DFT results

DFT (LDA) run on BCaMg2N3 (space group I4/mmm, #139) finished: calculated smallest direct gap = 0.729 eV
PBEsol+U run on AgLa2LiO2S2 (space group P-4m2, #115) finished: calculated smallest direct gap = 2.262 eV